DFT results

crystal, system, functional, remark, initial-state O 1s core-level binding energy shift relative to the O average in the defect-free film [eV], change in the atom's initial-state O 1s binding energy on introducing the defect [eV]
Ga-Zn-O in the amorphous phase (Ga:Zn at. ratio 2:1), "O atom (bonded to 1 Ga and 3 Zn; 3.27 Å from the defect) at interstitial H (charge +1; as a hydroxyl; nearest metals Ga at 2.4 Å, Zn at 2.4 Å, Ga at 2.6 Å, Ga at 3.1 Å and Ga at 3.3 Å)", r²SCAN, "not checked against measurements; a learned potential made the glass; without the cell's charged background, about 0.2 eV higher per unit of positive charge; with the core hole its sign may differ", 0.59, 0.45
amorphous In-Ga oxide (In:Ga = 1:5), "O atom (bonded to 2 In and 1 Ga; 3.96 Å from the defect) at interstitial H (charge -1; as H on metal; nearest metals Ga at 1.5 Å, Ga at 2.7 Å, Ga at 2.8 Å, Ga at 2.9 Å and Ga at 3.1 Å)", r²SCAN, "not checked against measurements; a learned potential made the glass; usually not the lowest form at this charge; without the cell's charged background, about 0.2 eV higher per unit of positive charge; with the core hole its sign may differ", -0.20, 0.07
Ga2O3 (amorphous), "O atom (bonded to 3 Ga; 2.77 Å from the defect) at an O vacancy (charge +2; the missing O was bonded to 3 Ga; nearest metals Ga at 2.0 Å, Ga at 2.2 Å, Ga at 2.6 Å, Ga at 3.1 Å and Ga at 3.4 Å)", r²SCAN, "not checked against measurements; a learned potential made the glass; without the cell's charged background, about 0.2 eV higher per unit of positive charge; with the core hole its sign may differ", 0.55, 0.17
In-Zn-O in the amorphous phase (In:Zn at. ratio 2:1), "O atom (bonded to 2 In and 1 Zn; 3.10 Å from the defect) at two interstitial H from a split H2 (charge 0; as one H on metal and a hydroxyl; the metals nearest to either H are Zn at 1.8 Å, In at 2.0 Å, Zn at 2.5 Å, In at 2.6 Å and In at 2.6 Å)", r²SCAN, not checked against measurements; a learned potential made the glass; with the core hole its sign may differ, -0.33, -0.15